First-principles data

When ZrCl3 (phase not stated) is measured, the formation enthalpy is -179 kcal/mol (single crystal, 298.15 K). r2SCAN+rVV10 gives ZrCl3 [C2/m] a formation energy from the elements of -2.1 eV/atom.

r2SCAN predicts that K3B6O10Br [R3m, no. 160] has a bulk modulus K of 58 GPa.

r2SCAN+U gives NaCoGaF6 [P-31c, no. 163] an electron DOS effective mass of 5.4 m0, an effective density of states for electrons at room temperature of 3.2e+20 per cm³, a separation between the lowest conduction band and the next one of the same spin of 0.00 eV, a spin splitting between the conduction band edges of 0.45 eV, a hole density-of-states effective mass of 29 m0 and a VB effective density of states at room temperature of 3.9e+21 per cm³.

r2SCAN gives La2Mg3Ag2 [C2/m, no. 12] a magnetic moment of 0.1 μB/atom.